Calculated properties

At the r²SCAN+SOC level, the (110) surface of Au4Ag4Sn (space group I4/mmm) (18.9 Å film) (remark: doubtful) shows a density of states within about 0.2 eV of the Fermi level of 0.295 states/eV per atom. According to EAM (force field), the (110) surface of orthorhombic PtNiCu3 (space group Imm2, orthorhombic) (6.3 Å thick film) has a surface energy of 1.98 J/m2. According to r2SCAN, the (311) surface of fluorite-type PtSn2 (space group Fm-3m) (7.8 Å film) has a work function of 4.58 eV. According to SevenNet-0 (machine-learned potential), aluminum substituting for gallium (AlGa) in hexagonal LaPdGa (space group P-6m2, hexagonal) (substitution level 1/12) (remark: doubtful: it relaxed to a cell whose proportions differ from the given one's by over 8%) has a substitution energy of 0.10 eV. According to HSE06, potassium substituting for cesium (KCs) in orthorhombic CsBF4 (space group Pnma, orthorhombic) (substitution level 1/4) (remark: doubtful: it includes the strain energy of another functional's geometry) has a substitution energy of 0.24 eV. At the vdW-DF3-opt2 level, the (010) surface of double perovskite Ca2AlNbO6 (10.8 Å thick film) (remark: doubtful: it includes the strain energy of another functional's geometry) shows a surface energy of 1.62 J/m2. According to HSE06, SnGe4STe2Se2 (space group Pm) (remark: doubtful: it includes the strain energy of another functional's geometry) has an energy of mixing from SnGe4SSe4 and SnGe4STe4 in the R3m structure of 10.76 meV/atom. According to PBEsol, full-Heusler MnCo2Sb has a magnetic moment of 1.48 μB/atom. According to HSE06, the (11-20) surface of rhombohedral Ti3InS6 (space group R-3, rhombohedral) (11.6 Å thick film) has a theoretical band gap of 0.00 eV. According to r2SCAN, the (11-20) surface of hexagonal Ti4AlC2S (space group P-6m2, hexagonal) (4.7 Å thick film) has a work function of 3.90 eV. At the r2SCAN level, a neutral carbon vacancy (VC) (next to 6 Hf) in trigonal HfNbCSn (space group P-3m1, trigonal) (32-site supercell) shows a mean outward shift of the defect site's first shell of neighbours of 0.046 Å and a largest shift of a host atom of 0.048 Å. At the HSE06 level, the (100) surface of orthorhombic GaAl4P2As3 (space group Imm2, orthorhombic) (7.9 Å thick film) shows an ionization potential of 5.88 eV. At the HSE06 level, a neutral tellurium vacancy (VTe) (site 3 of 3) in trigonal W2Mo2S5Te3 (space group P3m1, trigonal) (48-site supercell) shows a theoretical widest gap near the Fermi level of 0.286 eV and a theoretical gap between filled and empty levels of 0.286 eV. At the LDA level, fluorine substituting for oxygen (FO) (next to 1 Cu and 1 Mo) in CuMoO4-III (substitution level 1/16) (remark: not the ground state; doubtful: it includes the strain energy of another functional's geometry) shows a substitution energy of -1.46 eV. According to PBEsol, tetragonal CrPt12Sn3 (space group P4/mmm, tetragonal) has a lattice constant a of 3.969 Å and a lattice constant c of 15.92 Å. At the HSE03 level, hexagonal RhZn2Al6 (space group P-62m, hexagonal) shows a theoretical band gap of 0.00 eV. At the optB88-vdW level, the (001) surface of orthorhombic NbPtGe (space group Pnma, orthorhombic) (3.7 Å thick film) (remark: doubtful: it includes the strain energy of another functional's geometry) shows a surface energy of 1.61 J/m2. At the r2SCAN level, the (110) surface of cubic Cs2ScAgF6 (space group Fm-3m, cubic) (6.3 Å thick film) shows an electron affinity of 2.88 eV. At the HSE06 level, the (11-20) surface of hexagonal Ca3SeC3 (space group P-6m2, hexagonal) (8.1 Å thick film) shows a theoretical smallest direct gap of 1.505 eV. According to optB88-vdW, neutral interstitial hydrogen (H_i) in tetragonal Ba2Pd3AgSb4 (space group P-4m2, tetragonal) (30-site supercell) has a density of states within about 0.4 eV of the Fermi level of 0.407 states/eV per atom. According to HSE06, the (100) surface of tetragonal Ti2NbCN2 (space group I4mm, tetragonal) (7.6 Å thick film) has a theoretical band gap of 0.00 eV. At the PBEsol level, monoclinic Pb2HgSnTe2Se2 (space group P2/m, monoclinic) shows a volume of 28.9 Å³/atom. According to HSE06+D3(BJ), bromine substituting for selenium (BrSe) (site 6 of 7) in trigonal Sn3GeSSe7 (space group P3m1, trigonal) (substitution level 1/21) has a theoretical widest gap near the Fermi level of 0.692 eV and a theoretical gap between filled and empty levels of 0.000 eV. At the PBEsol level, the (001) surface of orthorhombic CaIrInGa2Al (space group Pmma, orthorhombic) (21.3 Å thick film) shows a surface energy of 1.08 J/m2.